DFT results

With GGA-PBEsol, we obtain for a (110) slab of monoclinic Ca2ZnGa6 (C2/m, monoclinic) (t_film = 10.1 Å) (remark: doubtful: the cells may differ in a second way, such as a distortion that only some of them made, so their differences needn't come from the stated change) an E_surf of 0.90 J/m2.
With r²SCAN, we obtain for a (10-10)-cut slab of Hf6CuTe2 (thickness ≈ 13 Å, indices referred to the ordered cell, Zr substituted for the outermost Hf) (remark: doubtful: the cells may be in different spin or electronic states, so their differences needn't come from the stated change) a near-Fermi-level density of states (DOS, window half-width ≈ 0.2 eV) of 0.611 states/eV per atom.
Calculations on a Pb-for-In substitution (Pb_In) in chalcopyrite copper indium telluride (substituted fraction x = 1/8) with r²SCAN+SOC (remark: doubtful: it includes the strain energy of another functional's geometry) yield a ΔE_sub of 0.95 eV.
Calculations on RhNi4 (I4/m) with GGA-PBEsol yield an elastic stiffness coefficient c13 of 192.5 GPa, an elastic stiffness coefficient c33 of 323.3 GPa, an elastic stiffness coefficient c44 of 152.0 GPa, a maximum spin magnetic moment on a single atom of 0.729 μ_B, a ν_VRH of 0.300 and an isotropic aggregate VP of 6.161 km s⁻¹.
Calculations on the (10-10) surface of WCr2 (P63/mmc) (4.1 Å film) with HSE (remark: doubtful: it includes the strain energy of another functional's geometry) yield an E_surf of 3.62 J/m2.
With OFR2, we obtain for TaSe2 (P-6m2) a near-Fermi-level density of states (DOS, window half-width ≈ 0.4 eV) of 0.663 states/eV per atom.
With GGA-PBEsol, we obtain for monoclinic Cd2Zn6SeSTe6 (Cm, monoclinic) an average electron effective mass of 0.09 m_0.
With r²SCAN+SOC, we obtain for a neutral Pt-site vacancy (V_Pt) in tetragonal BaRhPtIn2 (P4/nmm, tetragonal) (30-atom host supercell) a near-Fermi-level density of states (DOS, window half-width ≈ 0.4 eV) of 0.488 states/eV per atom.
Calculations on zircon-type scandium arsenate with r²SCAN yield a calculated bandgap of 4.54 eV.
Calculations on monoclinic Sc8PdCu2 (C2/m, monoclinic) with GGA-PBEsol (remark: without LO-TO splitting) yield a highest-frequency Γ mode without LO–TO splitting of 269 cm-1.
Calculations on a Se-for-N substitution (Se_N) (site 2 of 2) in orthorhombic magnesium silicon nitride (Se doping level: 3.12%) with r²SCAN+D4 yield a net spin magnetisation per cell of 1 μ_B and a maximum spin magnetic moment on a single atom of 0.138 μ_B.
With r²SCAN, we obtain for tetragonal Zr5TiPd10 (I4mm, tetragonal) (remark: doubtful: the cell and its end members may not have kept one structure) an enthalpy of mixing ΔH_mix from the P4/mmm end members Ti3Pd5 and Zr3Pd5 of 5.225 meV atom⁻¹.